Computed values

With r2SCAN+rVV10, we obtain for a free-standing (001) film of 6 cation layers cut from polar orthorhombic (Pca21) HfO2 (polar axis c, 1×2 cell, with 2 × (OH⁻ added on the positive face and H⁺ added on the negative face), doped with 2 Sm for Hf and 1 O vacancy per 52 Å² cell, dopants in the outermost cation layer at the polarization's negative face) (remark: not checked against measurements; sensitive to the arrangement of H; the k-mesh can miss a band edge; 4f levels left out) an ionisation energy (polarization's negative face) of 6.56 eV and an electron affinity (polarization's negative face) of 2.15 eV.
Calculations on an ordered monolayer of the carboxylic acid C5H10O2 (R-COOH → RCOO* + H*, R = butyl, H* on a surface anion) on bare tetragonal SrTiO3(001), SrO-ended (3.3 molecules per nm², 1 per cell) with BEEF-vdW on rev-vdW-DF2 geometries (remark: this kind of calculation missed its lab check; such changes were mostly too negative) yield a change in work function on coating (the step in the vacuum level, with no band bending) of 1.61 eV.
Calculations on a single Cu adatom on the Ta(110) surface whose outermost layer is one-quarter Mn with DFT-PBEsol (remark: the clean slab's structure differs between functionals; the added element's arrangement is assumed) yield a distance to the nearest Ta atom (at the easiest hop's saddle) of 2.48 Å, a height above the clean surface's outermost atom (at the easiest hop's saddle) of 2.04 Å, a Bader charge (at the easiest hop's saddle) of -0.34 e and a magnitude of its Hirshfeld spin moment (at the easiest hop's saddle) of 0.00 μB.
With LAK on r2SCAN geometries, we obtain for a Zn atom (bonded to 4 O; 3.52 Å from the defect) at interstitial H (charge -1; as H on metal; nearest metals In at 1.8 Å, Zn at 2.1 Å, Ga at 2.7 Å, Zn at 3.1 Å and Ga at 3.5 Å) in amorphous indium gallium zinc oxide with an atomic ratio of In:Ga:Zn = 3:2:1 (remark: such values missed their lab check; a learned potential made the glass; usually not the lowest form at this charge) a quadrupole coupling C_Q of ⁶⁷Zn of 24.0 MHz.
Calculations on Hf(NEtMe)4 adsorbed on hydroxylated rutile SnO2(110), with 4.7 terminal OH and 4.7 bridging OH per nm² (adsorbed as the whole molecule, 0.58 per square nanometre) with r2SCAN+rVV10 (remark: the gap nearly closes, so it's sensitive to the cell and method; at best metastable, as a reacted form is lower in r2SCAN+rVV10) yield a nonlocal dispersion term of the adsorption energy of -0.99 eV.
Calculations on a surface O atom (bonded to 2 Zr, and to Si of the adsorbate; 0.1 Å above the adsorbate-free surface's top heavy atom) beside reacted SiMe2Cl2 (split into C2H6ClSi (on O and Zr) and Cl (on Zr)) on bare, unpassivated (1̄11) surface of the monoclinic polymorph of ZrO₂ (adsorbed at a surface density of 0.75 × 10¹⁴ per cm²) with HSE06 ΔSCF on r2SCAN+rVV10 geometries (remark: its lab check passed, but had no case like this; other products may be lower) yield a core-level O 1s binding energy (from the vacuum level of the adsorbate-free surface, calibrated to one measured line) of 536.24 eV and a core-level O 1s binding-energy shift (relative to the substrate's own line) of 1.06 eV.
Calculations on W(CO)₆(g) + 18 H₂(g) → W(s) + 6 CH₄(g) + 6 H₂O(g) with ωB97M(2) with measured sublimation enthalpies (remark: the same calculation in ωB97M-V missed its lab check) yield a reaction enthalpy at 298 K of -9.68 eV.
With r2SCAN+rVV10 with HSE06 band edges, we obtain for yttrium on the magnesium site (Y_Mg) in cubic Mg₃CdTe₄ (P4̄3m, No. 215) (chemically ordered alloy, elemental reservoirs (Δμ_i = 0 for all species)) (remark: not checked against measurements) a formation energy with Fermi level in mid gap of -0.70 eV and a most stable charge with Fermi level in mid gap of 1 e.